* ZnSr₄O₅ (I4, tetragonal): r2SCAN formation energy per atom -2.6 eV per atom
* Sc₈Si₅C (I4̄, tetragonal): PBEsol bulk modulus B_0 90 GPa
* TaLi₃Se₂Te₂ (Cmm2, orthorhombic), +1.5% axial strain in the [010] direction: PBEsol strain energy E_s 0.239 meV/atom, uniaxial stress (tension positive) 0.163 GPa
* Ir₆MoV (Fm3̄m, cubic): PET-OMAD-S (machine-learned potential) bulk modulus B_0 341 GPa
* AuAgSn (F-43m): PBEsol near-Fermi-level density of states (DOS, window half-width ≈ 0.2 eV) 0.368 states/eV per atom, avg. Fermi velocity v_F 11.14 10⁵ m/s, shear modulus (VRH average) 7.06 GPa, Young's modulus (Voigt–Reuss–Hill average) 20.65 GPa, C11 96.39 GPa, C12 88.06 GPa
* Zn₃Cd₃S₂Se₄ (P3m1, trigonal), +1.6% axial strain in the [11̄00] direction: PBEsol computed minimum vertical band gap 0.678 eV
* ordered In₀.₂Ga₀.₈P (Imm2, orthorhombic), constrained to the InGa₄As₅ lattice: LC-ωPBE computed band gap 5.9 eV
* Zn₆AuPdIr₄ (I4/mmm, tetragonal), +2% axial strain in the [001] direction: r2SCAN lowest zone-center optical phonon frequency (negative if imaginary) 68.36 1/cm
* ZnCuNb (P6̄m2, hexagonal), constrained to the NbIrZn lattice: PBEsol intrinsic resistivity at 300 K 44 uOhm cm
* tetragonal zircon BiVO4 (I41/amd), +2.25% biaxial strain in the (001) plane: PET-OMAD-S (machine-learned potential) lowest zone-center optical phonon frequency (negative if imaginary) 55.22 1/cm
* ordered TiS₀.₇₅Se₀.₇₅Te₀.₅ (P3m1, trigonal): LDA near-Fermi-level density of states (DOS, window half-width ≈ 0.4 eV) 0.504 states/eV per atom
* MnFe2Al3 (P4/mmm), at 4 GPa: r2SCAN volume per atom 12 Å3/atom
* V₄NbHf (F4̄3m, cubic): HISS+SOC computed band gap 0.0 eV
* Pd₂P (Fm3̄m, cubic): LDA formation energy per atom -0.5 eV per atom
* YCl (C2/m, monoclinic): r2SCAN+D3(BJ) volume per atom 28 Å3/atom
* BaLaAgS3 (Cmcm), +3% uniaxial strain along [001]: HSE06 lowest zone-center optical phonon frequency (negative if imaginary) 45.96 1/cm
* Cs2MoBr5 (P4/mmm): HSE06 (remark: not the ground state; without LO-TO splitting) highest-frequency Γ mode without LO–TO splitting 220 1/cm
* MoVTi₂N₂ (Imm2, orthorhombic), -2% axial strain in the [001] direction: optPBE-vdW volume per atom 12 Å3/atom
* Sc2HfTe4 (Cmmm), +1% biaxial strain in the (001) plane: PBEsol (remark: without LO-TO splitting) highest-frequency Γ mode without LO–TO splitting 233 1/cm
* Zn₃Mg₃S₂Te₄ (P1, triclinic): rMGGAC (remark: doubtful) direction-averaged hole mass m_h (harmonic mean) 0.691 m₀
* W₂SrSi₂C (P4/mmm, tetragonal): HSE06 near-Fermi-level density of states (DOS, window half-width ≈ 0.2 eV) 0.284 states/eV per atom, shear modulus (VRH average) 120.2 GPa, Young's modulus (Voigt–Reuss–Hill average) 290.6 GPa, C11 416.6 GPa, C12 87.06 GPa, C13 71.86 GPa
* CdZnZrLu (I4/mmm, tetragonal): HSE12s volume per atom 22 Å3/atom
* CuAgPt (I4mm, tetragonal): HSE06 volume per atom 15 Å3/atom
* In₂ScLaN₄ (Cmmm, orthorhombic): HSE06 volume per atom 14 Å3/atom
* Cr₂WNb (Fm3̄m, cubic), constrained to the VWCr₂ lattice: PBEsol net spin moment 0.0 Bohr magnetons per atom
* BeCs₄As₂ (R3̄m, rhombohedral), constrained to the Cs₄BeP₂ lattice: r2SCAN computed minimum vertical band gap 1.724 eV
* Pb₆Se₂S₃ (C2, monoclinic): PBEsol maximum zone-centre vibrational frequency of the computational cell 207.3 1/cm, formation energy referenced to the C2/m phases of Pb₆S₅ and Pb₆Se₅ 6.028 meV/atom
* NbScCaBaO₆ (F4̄3m, cubic): MACE-MPA-0 (machine-learned potential) volume per atom 14 Å3/atom
* CsLiZnSe2 (I-4m2): rSCAN volume per atom 26 Å3/atom
* InAl3N4 (R3m): PBE0-1/3 computed band gap 3.8 eV
* LaCo2Ag (P4/mmm): r2SCAN lowest zone-center optical phonon frequency (negative if imaginary) 50.30 1/cm
* ordered AgGaS₁.₅Te₀.₅ (C2, monoclinic), (001) biaxial strain, ε = -1.5%: HSE06 lowest zone-center optical phonon frequency (negative if imaginary) 30.39 1/cm